Computed values

Q: What does DFT (PBE) give for Co1 Ge3 Hf3 Pd2 (010) in Amm2 (17.7 Å thick film)?
A: The density of electronic states g(E) within roughly 0.2 eV on either side of the Fermi level is 0.531 states/eV per atom.

Task: estimate the r2SCAN+D3(BJ) result for Br2 Ca2 Cu1 O2 in I4/mmm.
Answer: density of electronic states g(E) within roughly 0.2 eV on either side of the Fermi level 0.117 states/eV per atom

Task: estimate the DFT (r2SCAN) result for the (110) surface of Co2FeSi in Fm-3m (7.8 Å film).
Answer: density of electronic states g(E) within roughly 0.2 eV on either side of the Fermi level 0.440 states/eV per atom, spin polarization near the Fermi level -17.65 % and highest spin magnetic moment among all atomic sites 3.139 Bohr magnetons

Q: What does DFT (PBE) give for the (010) surface of WP2 in Cmc21 (11.1 Å film)?
A: The density of electronic states g(E) within roughly 0.2 eV on either side of the Fermi level is 0.371 states/eV per atom.

Q: What does DFT (PBEsol) give for the (001) surface of B11 ZrAg in P4/nmm (19.6 Å film)?
A: The density of electronic states g(E) within roughly 0.2 eV on either side of the Fermi level is 0.900 states/eV per atom.

Q: What does DFT (LDA) give for Hg3 Li1 in P6_3/mmc?
A: The density of electronic states g(E) within roughly 0.2 eV on either side of the Fermi level is 0.281 states/eV per atom.

Q: What does DFT (r2SCAN) give for Ir1 Pd1 in R-3m?
A: The density of electronic states g(E) within roughly 0.2 eV on either side of the Fermi level is 1.163 states/eV per atom and the ⟨vF⟩ is 4.247 10⁵ m/s.

Q: What does PBE+D3(BJ) give for Sb1 Sc1 Se1 Te2 in R3m (remark: doubtful)?
A: The density of electronic states g(E) within roughly 0.2 eV on either side of the Fermi level is 0.020 states/eV per atom.

Task: estimate the DFT (PBEsol) result for O4 Ti1 V1 (010) in Cmmm (13.2 Å thick film).
Answer: density of electronic states g(E) within roughly 0.2 eV on either side of the Fermi level 0.382 states/eV per atom, spin polarization near the Fermi level 99.94 % and highest spin magnetic moment among all atomic sites 1.058 Bohr magnetons

Q: What does PBE+D3(BJ) give for an isolated sheet of Nb1 Se2 in P6_3/mmc (number of layers: 1)?
A: The density of electronic states g(E) within roughly 0.2 eV on either side of the Fermi level is 0.884 states/eV per atom.

Task: estimate the DFT (r2SCAN) result for Au2 Pd1 in I4/mmm (remark: doubtful).
Answer: density of electronic states g(E) within roughly 0.2 eV on either side of the Fermi level 0.347 states/eV per atom

Task: estimate the DFT (PBE) result for WC-type NbN (11-20) in P-6m2 (5.9 Å thick film).
Answer: density of electronic states g(E) within roughly 0.2 eV on either side of the Fermi level 0.608 states/eV per atom

Q: What does PW91 give for Ca1 Li2 Si1 (110) in P4/mmm (10.0 Å thick film) (remark: doubtful)?
A: The density of electronic states g(E) within roughly 0.2 eV on either side of the Fermi level is 0.868 states/eV per atom.

Task: estimate the DFT (PBEsol) result for a (101) surface slab of Co1 Sn2 (thickness t ≈ 8 Å).
Answer: density of electronic states g(E) within roughly 0.2 eV on either side of the Fermi level 0.693 states/eV per atom

Task: estimate the DFT (LDA) result for Al2 As1 N1 in Cm.
Answer: density of electronic states g(E) within roughly 0.2 eV on either side of the Fermi level 0.039 states/eV per atom

Q: What does DFT (PBE) give for C49 TiSi2 (100) in Cmcm (7.1 Å thick film)?
A: The density of electronic states g(E) within roughly 0.2 eV on either side of the Fermi level is 0.640 states/eV per atom.

Task: estimate the DFT (PBE) result for C2 Sc1 Ta1 (11-20) in R-3m (9.6 Å thick film).
Answer: density of electronic states g(E) within roughly 0.2 eV on either side of the Fermi level 0.268 states/eV per atom

Q: What does DFT (PBE) give for N3 Ti1 Zr2 (10-10) in P-3m1 (8.2 Å thick film)?
A: The density of electronic states g(E) within roughly 0.2 eV on either side of the Fermi level is 0.540 states/eV per atom.

Task: estimate the DFT (PBEsol) result for Br3 Cs1 Zr1 (10-10) in P6_3/mmc (6.9 Å thick film).
Answer: density of electronic states g(E) within roughly 0.2 eV on either side of the Fermi level 0.502 states/eV per atom

Task: estimate the DFT (PBEsol) result for CoAuGeSi in Pmn21.
Answer: density of electronic states g(E) within roughly 0.2 eV on either side of the Fermi level 0.380 states/eV per atom

Q: What does DFT (LDA) give for the (111) surface of Ru in Fm-3m (4.4 Å film)?
A: The density of electronic states g(E) within roughly 0.2 eV on either side of the Fermi level is 1.429 states/eV per atom.

Q: What does DFT (PBE) give for FeB-type TiSi?
A: The density of electronic states g(E) within roughly 0.2 eV on either side of the Fermi level is 0.311 states/eV per atom.

Q: What does PBE+D3 give for As in Cmce?
A: The density of electronic states g(E) within roughly 0.2 eV on either side of the Fermi level is 0.043 states/eV per atom.

Task: estimate the revPBE result for Si2 Ta1 (001) in I4/mmm (16.3 Å thick film).
Answer: density of electronic states g(E) within roughly 0.2 eV on either side of the Fermi level 0.292 states/eV per atom